{"formula": "Tl2LaCu3F12", "sg": "P-1", "xc": "r²SCAN+U", "calculated minimum vertical gap between the valence and conduction bands [eV]": 0.91, "calculated band gap with SOC [eV]": 0.87}